Calculated properties

Calculations on a copper monovacancy in CuCdPS4 [No. 82] with a hydrogen-like model (on r2SCAN's band mass) (remark: a hydrogen-like estimate) yield an acceptor energy level EA measured from the top of the valence band of 0.17 eV and an ionization energy of the deepest defect level, measured from the nearer band edge of 0.17 eV.